First-principles data

According to r²SCAN with semicore states, an O atom (bonded to 2 Ga and 1 Zn at 1.80 to 2.14 Å) in amorphous InGaZnO4 of low density (5.24 g/cm³) (defect-free, quenched sample 6) (remark: such values missed their lab check; a learned potential made the glass) has a ¹⁷O QCC (C_Q) of -3.89 MHz.